DFT results

Task: estimate the ωB97M-V//ωB97X-D3(BJ) result for gas-phase negative ion formation via e⁻ + OsO2Cl → OsOCl⁻ + O (remark: not checked against measurements; spin-contaminated).
Answer: thermodynamic threshold (T = 0 K) 3.46 eV

Task: estimate the PBEsol on r²SCAN geometries result for Ca interstitial in a-SiO2 (charge state 0, ground-state site in each structural model, averaged over models) (remark: not checked against measurements; a learned potential made the glass).
Answer: solution energy relative to bulk Ca -0.61 eV and E_sol vs. isolated Ca atom -2.71 eV

Q: What does r²SCAN+rVV10 give for the band of the Mo-O stretch of O bonded to Mo (one mode per cell) at the reacting site after the step MoO2Cl2 → MoO2Cl* + Cl* on bare AlN(10-10) (0.9 nm² cell) (remark: the product may have lower forms)?
A: The average length of the stretching bonds is 1.675 Å and the Cartesian interatomic force constant along the bond is 51.0 eV/Å².

Task: estimate the r²SCAN+rVV10 result for a C atom (in C4F6; bonded to F and 2 C; one of 2 alike) of reacted octafluorocyclobutane (split into C4F6 (on Ta) and 2 × F (on Ta)) on clean (100) facet of the cubic polymorph of TaN (distorted structure) (adsorbed at a surface density of 0.65 × 10¹⁴ per cm²) (remark: the thin slab distorts; the surface is metastable, as it has a lower form; other products may be lower).
Answer: internuclear distance of the carbon-fluorine bond 1.29 Å, minimum C–C bond length 1.35 Å, longest C–C bond length 1.49 Å and perpendicular height above the outermost heavy atom of the adsorbate-free substrate 3.5 Å

Q: What does LAK + Landauer transport give for the fcc Ir(111) / 4 atomic planes of fcc Rh(111) / fcc Ir(111) junction (layer sequence from the bottom, maximum strain of 0.8%, close-packed rows unrotated, leads aligned with each other) (remark: the same calculation in r2SCAN missed its lab check on sharp joins of pure metals; an idealized interface)?
A: The resistance–area product (RA) is 0.0661 fΩ m², the R̄ is 11.0 % and the conductance per area from the Landauer formula is 1.666 ×10¹⁵ S/m².

Q: What does DFT (LDA) give for Ruddlesden-Popper Sr2TiO4 with 4 Sr replaced by Ba per 4 formula units (most stable of the configurations tested, unstressed P4/nmm structure) (remark: not checked against measurements)?
A: The calculated bandgap is 1.9 eV.

Q: What does ωB97X-D3(BJ) give for gaseous Cu(SiH2I)?
A: The magnitude of the dipole moment is 4.65 D.

Task: estimate the DFT (r2SCAN) result for zinc diffusion via vacancies in Hf1 N1 (No. 225) (occupying the N lattice site, associated with a missing N atom) (remark: this method missed its lab check).
Answer: diffusion activation energy at constant vacancy concentration 3.25 eV

Q: What does DFT (r2SCAN) give for a free-standing 0.65 nm diameter [10-10] nanowire of WC (P-6m2) (16 atoms per repeat, as W8C8, 300 K, current along the wire) (remark: not checked against measurements; magnetic here, unlike the bulk, perhaps spuriously; functionals differ widely on its moments)?
A: The G_ball (ΔE_F = -0.2 eV) is 1.13 G₀, the G_ball (ΔE_F = -0.1 eV) is 0.0468 G₀, the G_ball (ΔE_F = +0.1 eV) is 0.0591 G₀ and the G_ball (ΔE_F = +0.2 eV) is 1.11 G₀.

Q: What does r²SCAN ΔSCF give for germanium substituting for lanthanum (Ge_La) in A-La2O3 (charge -1, atom: Ge with 3 O at 1.91 to 2.08 Å, part of the defect) (remark: such values missed their lab check)?
A: The ΔE_B(Ge 2p) relative to Ge_La (q = +1) is -1.34 eV, the Ge 2p initial-state CLS vs. Ge_La (q = +1) is -1.10 eV and the final-state screening term in ΔE_B(Ge 2p) relative to Ge_La(q = +1) is -0.24 eV.

Task: estimate the vdW-DF2 result for MeOH adsorbed on bare Co(0001) (coverage 1.19 per nm², intact) (remark: the same calculation in r2SCAN+rVV10 missed its lab check).
Answer: binding energy to the surface (negative if bound) -0.42 eV

Task: estimate the rev-vdW-DF2//r²SCAN+rVV10 result for tetrakis(dimethylamido)hafnium adsorbed on a full inhibitor layer of (dimethylamino)trimethylsilane (bound by SiMe3(NMe2) + H* → SiC3H9* + C2H7N; 3.9 per nm²) on amorphous Ta2O5 film surface with an areal OH density of 4.7/nm² (1.27 nm² periodic slab model) (remark: not checked against measurements; one patch of a glass that a learned potential made; the slab has a lower form).
Answer: molecular adsorption energy, E(surface + molecule) − E(surface) − E(molecule) -0.62 eV

Task: estimate the PBE0-D3(BJ)//ωB97X-D3(BJ) result for the gas-phase dissociative electron attachment e⁻ + GaHMeCl → GaMeCl + H⁻ (remark: not checked against measurements).
Answer: thermodynamic threshold (T = 0 K) 2.59 eV

Q: What does HSE06-D3(BJ)//r²SCAN+rVV10 with a CCSD(T) cluster correction give for the etch step (*O)2SiF2 + HCOOH(g) → (*O)SiF2(OCHO) + *OH (HCOOH breaking the Si-O back bond; once the site has reacted with 1 HF) on α-cristobalite SiO2(101) at a single-silanol coverage of 4.9 groups/nm² (lateral cell size: 1.63 nm²) (remark: not checked against measurements)?
A: The adsorption energy of the pre-reaction complex (negative if exothermic) is -0.64 eV and the product energy minus the sum of the isolated reactant energies is 0.14 eV.

Q: What does HISS give for an interstitial rhodium atom (Rh_i) in beta-Si3N4 (No. 176) (net spin moment: 2 μB for charge +1, 1 μB for charge 0) (remark: such values missed their lab check)?
A: The PL FWHM (0 K, electron capture, initial charge +1) is 0.56 eV and the full width at half maximum of the emission band at 0 K for hole capture at charge 0 is 0.59 eV.

Q: What does RPBE on r²SCAN+rVV10 geometries give for Pd/1H-MoS2 free-standing monolayer with two adjacent top-face S monovacancies (one Pd atom) (remark: not checked against measurements)?
A: The activation energy for passing through the sheet from above, starting from the landing site is 4.85 eV and the permeation barrier through the sheet from the lower side, relative to the adsorption site where the atom lands is 3.33 eV.

Task: estimate the r²SCAN on PBEsol geometries result for Cr on W's site at the 1/2⟨111⟩ edge dislocation in W (Im-3m) (Burgers vector 1/2⟨111⟩, line along ⟨112⟩, glide plane (110), one defect per 7.7 Å of line) (remark: this method missed its lab check).
Answer: defect–dislocation binding energy, positive for attraction 0.94 eV

Task: estimate the ωB97X-D3(BJ) result for the product complex of the gas-phase silylation Mo((CH3)3CN)2(N(CH3)2)2 + SiH4 → Mo((CH3)3CN)2(N(CH3)2)(SiH3) + HN(CH3)2 (singlet state).
Answer: ΔS with respect to the free reactants at 298 K and 1 bar -177.5 J/(mol K) and overall charge on the first reactant's atoms by Hirshfeld (stockholder) partitioning 0.08 e

Task: estimate the r²SCAN-D4//ωB97X-D3(BJ) result for gaseous IrH(acac)Cl (acac: acetylacetonate).
Answer: triplet energy relative to the singlet state 10.0 kJ/mol

Task: estimate the DFT (r2SCAN) result for interstitial Ta in α-AlF3 (R-3c) (remark: a lower state may be missing; the spin is unsure).
Answer: no. of unpaired electrons for defect charge -2 1, Ta local moment for q = +4 (PAW sphere) 0.80 μB, Ta local moment for q = +2 (PAW sphere) 0.77 μB, Ta local moment for q = +1 (PAW sphere) 1.46 μB, Ta local moment for q = 0 (PAW sphere) 0.69 μB and Ta local moment for q = -2 (PAW sphere) 0.61 μB

Q: What does r²SCAN-D4/SMD//B3LYP-D4 give for the aqueous oxidation of the Ge-Ge bond of GeH2(GeH3)-GeH3 (a cluster model of germanium) by HO2⁻ (3 further explicit waters, etchant at 1 mol/L, one-step oxidation) (remark: this method missed its lab check)?
A: The Gibbs free energy of the reactant complex relative to the separated reactants at 25 °C is 18.6 kJ/mol, the Gibbs energy of the transition state relative to the separated reactants (2 Ge-O bonds form, Ge-Ge breaks, O-O breaks and H transfer, 25 °C) is 80.2 kJ/mol and the Gibbs free energy of the product complex relative to the separated reactants at 25 °C is -318.4 kJ/mol.

Q: What does hybrid DFT (HSE06) give for beryllium substituting for boron (Be_B) in cubic BP (charge state -1)?
A: The Be self-force constant (same in all directions) is 16.9 eV/Å².

Q: What does LAK on r²SCAN geometries give for hexagonal ZnO (P63mc) with Sr substituting for 2.78% of the Zn atoms (1.2×10²¹ cm⁻³) (periodically repeated neutral dopants, lattice constants fixed at the undoped r2SCAN values, no SOC) (remark: not checked against measurements)?
A: The v_doped/v_undoped (conduction band velocity, supercell folding corrected, at the filling level for one electron per dopant) is 1, the spectral weight retained by the unfolded CB at the energy that one electron per dopant would fill it to is 95 %, the strontium admixture in the conduction band at the level reached if each dopant gave one electron is 0.5 % and the replaced-atom character of the undoped conduction band at the energy corresponding to a filling of one electron per dopant is 1.2 %.

Task: estimate the r²SCAN on HSE06 geometries result for a defect pair of an indium monovacancy and tungsten substituting for indium (V_In–W_In) in Ga1 In1 O4 Zn1 (No. 10) (Ga and Zn ordered in rows, charge +2, spin 1, on the In site with 6 O at a mean 2.19 Å and the In site with 6 O at a mean 2.19 Å, about C2 symmetry, nucleus: O with 2 Ga at 1.87 to 2.20 Å and 2 Zn at 1.97 Å, 2.94 Å from the atom with the most spin, mean of 2 alike) (remark: the sign means little, as η is near 1).
Answer: nuclear quadrupole coupling constant of ¹⁷O 2.61 MHz